DFT results

With r²SCAN, we obtain for NaAgFeO2 (Cmc21) a calculated k-mesh bandgap (can be wider than the actual bandgap, values under 0.1 eV given as 0) of 0.00 eV.
Calculations on NaNiZrF7 (Cmcm) with PBE+U yield a calculated k-mesh bandgap (can be wider than the actual bandgap, values under 0.1 eV given as 0) of 5.13 eV.
Calculations on Na11Ag3Fe2O9 (P3) with PBE+U yield a calculated k-mesh bandgap (can be wider than the actual bandgap, values under 0.1 eV given as 0) of 1.18 eV.
With r²SCAN, we obtain for LiCa2Co3O6 (Fmmm) a calculated k-mesh bandgap (can be wider than the actual bandgap, values under 0.1 eV given as 0) of 0.69 eV.
Calculations on CsHgVF6 (Imma) with r²SCAN yield a calculated k-mesh bandgap (can be wider than the actual bandgap, values under 0.1 eV given as 0) of 0.62 eV.
With r²SCAN, we obtain for CdZnV2O7 (Ima2) a calculated k-mesh bandgap (can be wider than the actual bandgap, values under 0.1 eV given as 0) of 1.71 eV.
Calculations on SrMn4AlO7 (Cmc21) with r²SCAN yield a calculated k-mesh bandgap (can be wider than the actual bandgap, values under 0.1 eV given as 0) of 0.25 eV.
Calculations on Lu4Fe3C6 (R-3m) with GGA-PBE yield a calculated k-mesh bandgap (can be wider than the actual bandgap, values under 0.1 eV given as 0) of 0.00 eV.
Calculations on RbVReO6 (Ima2) with PBE+U yield a calculated k-mesh bandgap (can be wider than the actual bandgap, values under 0.1 eV given as 0) of 1.30 eV.
Calculations on BaLuV2O6 (Cmmm) with r²SCAN yield a calculated k-mesh bandgap (can be wider than the actual bandgap, values under 0.1 eV given as 0) of 0.00 eV.
Calculations on LiCoCrF6 (P-31c) with r²SCAN yield a calculated k-mesh bandgap (can be wider than the actual bandgap, values under 0.1 eV given as 0) of 1.98 eV.
Calculations on Li4Ni3TeO8 (R-3m) with r²SCAN yield a calculated k-mesh bandgap (can be wider than the actual bandgap, values under 0.1 eV given as 0) of 0.95 eV.
Calculations on Rb4Mn3O6 (P-1) with r²SCAN yield a calculated k-mesh bandgap (can be wider than the actual bandgap, values under 0.1 eV given as 0) of 0.33 eV.
Calculations on RbCrTe2O8 (P321) with r²SCAN yield a calculated k-mesh bandgap (can be wider than the actual bandgap, values under 0.1 eV given as 0) of 1.71 eV.
Calculations on LiMnRhF6 (P42nm) with r²SCAN yield a calculated k-mesh bandgap (can be wider than the actual bandgap, values under 0.1 eV given as 0) of 1.68 eV.
With GGA-PBE, we obtain for Ni3HgIn (P63/mmc) a calculated k-mesh bandgap (can be wider than the actual bandgap, values under 0.1 eV given as 0) of 0.00 eV.
Calculations on Eu2Rh4Pt3In16 (Cmmm) with PBE+U yield a calculated k-mesh bandgap (can be wider than the actual bandgap, values under 0.1 eV given as 0) of 0.00 eV.
Calculations on Sc2MnRh5C2 (P4/mbm) with GGA-PBE yield a calculated k-mesh bandgap (can be wider than the actual bandgap, values under 0.1 eV given as 0) of 0.00 eV.
With PBE+U, we obtain for Cr2Sb2Fe2O9 (P21/c) a calculated k-mesh bandgap (can be wider than the actual bandgap, values under 0.1 eV given as 0) of 2.37 eV.
Calculations on GdCo9As2 (I41/amd) with PBE+U yield a calculated k-mesh bandgap (can be wider than the actual bandgap, values under 0.1 eV given as 0) of 0.00 eV.
With GGA-PBE, we obtain for Dy8CoGa2Al (Cmc21) (remark: 4f levels left out) a calculated k-mesh bandgap (can be wider than the actual bandgap, values under 0.1 eV given as 0) of 0.00 eV.
With r²SCAN, we obtain for Sr4CoTaO8 (Cmmm) a calculated k-mesh bandgap (can be wider than the actual bandgap, values under 0.1 eV given as 0) of 1.57 eV.
With r²SCAN, we obtain for Cr3NiP4O16 (Pm) a calculated k-mesh bandgap (can be wider than the actual bandgap, values under 0.1 eV given as 0) of 0.00 eV.
With GGA-PBE, we obtain for Ho8Nd4Mn5Bi (Immm) (remark: 4f levels left out) a calculated k-mesh bandgap (can be wider than the actual bandgap, values under 0.1 eV given as 0) of 0.00 eV.